- clean Si(001)-2×1, calculated in a cell of four dimers, neutral Ge atom on Si's site, 1.18 nm² cell: r2SCAN+rVV10 mean length of the Ge atom's bonds to the host (in the top atomic layer) 2.46 Å, mean length of the Ge atom's bonds to the host (in the second atomic layer) 2.42 Å, mean length of the Ge atom's bonds to the host (in the third atomic layer (between the dimer rows)) 2.42 Å, mean length of the Ge atom's bonds to the host (in the third atomic layer (under a dimer row)) 2.41 Å, mean length of the Ge atom's bonds to the host (in the fourth atomic layer (between the dimer rows)) 2.42 Å, mean length of the Ge atom's bonds to the host (in the fourth atomic layer (under a dimer row)) 2.38 Å